Simulation summary

LAK on r2SCAN geometries gives an In atom (neighbours O at 2.06, 2.06, 2.08 and 2.12 Å; nearest metal Zn at 3.17 Å; 3.74 Å from the defect) at an O vacancy (charge +1; the missing O was bonded to 1 In, 1 Ga and 1 Zn; nearest metals Ga at 1.5 Å, Zn at 2.0 Å, In at 2.4 Å, Zn at 3.0 Å and In at 3.6 Å) in low-density a-InGaZnO4 (ρ = 5.24 g/cm³) (remark: a learned potential made the glass; this form is never the stable one in HSE06) a s-orbital spin population in the atom's PAW sphere of 0.003 electrons, a p spin population ρp inside the atom's PAW sphere of 0.002 electrons and a l = 2 spin population in the atom's PAW augmentation sphere of 0.001 electrons.